Calculated properties

We ran LDA on TiMoN2 (P4/mmm, No. 123) and found that its V/N is 9.4 A^3/atom.
When CrGaF5 (Immm) (+4.5% biaxial strain in the (010) plane) is calculated with SevenNet-0 (machine-learned potential), the V/N is 14.4 A^3/atom.